DFT results

TaCs₂At₆ (space group I4/mmm) by r2SCAN+rVV10 shifted to the HSE06 gap -> zero-frequency electronic refractive index 2.33, optical dielectric constant 5.45, optical constant n at 589 nm 2.82, optical anisotropy Δn in the long-wavelength limit 0.148, birefringence (λ = 589 nm) 0.470, photon energy at which the direct absorption coefficient reaches 1 μm⁻¹ 2.11 eV
In2AlVO6 (space group R3) by r2SCAN+U -> energy above the convex hull 57 meV atom⁻¹, density ρ 6.23 g/cm^3
NbRh2Pt6 (space group P42/mnm) by DFT (r2SCAN) -> imaginary part of the dielectric constant due to interband transitions at 3 eV 22, imaginary part of the dielectric constant due to interband transitions at 5 eV 6.5
Zn₆PdIrBa₂ (space group Fm-3m) by DFT (r2SCAN) -> imaginary part of the dielectric constant due to interband transitions at 3 eV 16, imaginary part of the dielectric constant due to interband transitions at 5 eV 6.7
NpMnTlBr₆ (space group P-31c) by r2SCAN+U+rVV10 -> magnetic moment 0.00 μB per atom
CuIrCaSi₂ (space group I-4m2) by DFT (r2SCAN) (remark: metallic, and in good metals electrons carry most of the heat) -> electronic thermal conductivity from the Wiedemann–Franz law at 300 K 53 W/m·K, B/G 2.13, compressional wave velocity 5.34 km s⁻¹, S-wave velocity V_S 2.87 km s⁻¹, Debye velocity 3.20 km s⁻¹, Debye characteristic temperature 375 K, κ_min 0.95 W/m·K
PtCo₃ (space group Pmmn) by DFT (r2SCAN) -> NN Co–Co separation 2.47 Å, Co–Pt nearest-neighbor distance 2.57 Å
GaScSr₂Te₅ (space group Cmc2₁) by r2SCAN+rVV10 -> EFG tensor eigenvalue V_zz for Sc 0.60 ×10²¹ V/m², electric field gradient asymmetry η at the scandium nucleus 0.94, magnitude of the Sc quadrupole coupling constant 3.19 MHz, maximum scandium nuclear quadrupole resonance (NQR) frequency 0.618 MHz, EFG tensor eigenvalue V_zz for Ga -3.85 ×10²¹ V/m², electric field gradient asymmetry η at the gallium nucleus 0.72
Zn₃LuAs₃ (space group P6₃/mmc) by r2SCAN shifted to the HSE06 gap -> zero-frequency electronic refractive index 3.48, optical dielectric constant 12.1, optical constant n at 589 nm 4.45, optical anisotropy Δn in the long-wavelength limit 0.013, birefringence (λ = 589 nm) 0.071, photon energy at which the direct absorption coefficient reaches 1 μm⁻¹ 1.89 eV
C₉H₁₃N₃OSSn (space group P2₁) by r2SCAN+rVV10 -> formation energy from the elements -0.02 eV per atom
Y2Al3Sn4 (space group Cmce) by DFT (r2SCAN) -> elastic stiffness constant C11 99.0 GPa, elastic stiffness constant C12 33.0 GPa, elastic stiffness constant C13 54.1 GPa, elastic stiffness constant C22 129 GPa, elastic stiffness constant C23 51.9 GPa, elastic stiffness constant C33 92.8 GPa
Ca3Mg2In9 (space group Immm) by DFT (r2SCAN) -> average Bader volume per Ca atom 16.2 Å^3, average Bader volume per Mg atom 8.5 Å^3, average Bader volume per In atom 33.2 Å^3
Bi₂Zn₂Ba₃Sb₂ (space group C2/m), 121Sb nuclear gamma resonance (NGR) spectrum by r2SCAN+rVV10 -> isomer shift (IS) at the Sb site relative to InSb 0.33 mm/s, quadrupole coupling eQV_zz at the Sb site -16.14 mm/s, EFG tensor eigenvalue V_zz for Sb 36.8 ×10²¹ V/m², electric field gradient asymmetry η at the antimony nucleus 0.63
Ga₁₂PdLa₂ (space group P4/nbm) by DFT (r2SCAN) -> free-carrier plasma frequency 3.83 eV, v_F,rms 6.69 ×10⁵ m/s, product of resistivity and mean free path 25.6 ×10⁻¹⁶ Ω m², smallest principal plasma frequency 2.25 eV, maximum plasma energy ħω_p 4.42 eV, ρλ product along the best axis 20.0 ×10⁻¹⁶ Ω m²
TaTi₄Ba₅O₁₅ (space group Cmmm) by r2SCAN+U -> average Ba Bader charge 1.57 e, average Ti Bader charge 2.29 e, average Ta Bader charge 2.95 e, average O Bader charge -1.33 e
Li2TlAgCl6 (space group R3) by DFT (r2SCAN) -> thallium 6s occupation number per atom 1.1, thallium 6s band centre (filled states only, valence band top at zero) -6.38 eV, thallium 6p occupation number per atom 1.3, silver 4d occupation number per atom 9.9, silver 4d band centre (filled states only, valence band top at zero) -1.51 eV, chlorine 3p occupation number per atom 5.5